Calculated properties

* K₂HgF₅ (C2/c): HSE06 calculated Eg^dir 1.55 eV, calculated band gap with SOC 1.57 eV
* Rb₂KHg₂Cl₇ (I4/mmm): HSE06 calculated Eg^dir 2.99 eV, calculated band gap with SOC 1.57 eV, calculated Eg^dir (with SOC) 2.94 eV